DFT results

We ran HSE on Fr2LuAgI2Br4 [I4/mmm] (remark: doubtful: it includes the strain energy of another functional's geometry) and found that its formation energy referenced to the Fm-3m phases of Fr$_{2}$LuAgBr$_{6}$ and Fr$_{2}$LuAgI$_{6}$ is 4.537 meV/atom.